Within rev-vdW-DF2, W3Ta4Mo5 (Imm2) (remark: doubtful: it includes the strain energy of another functional's geometry) is found to have an energy relative to the composition-weighted average of WMo₃ and WTa₃ in their Fm3̄m forms of -106.6 meV per atom.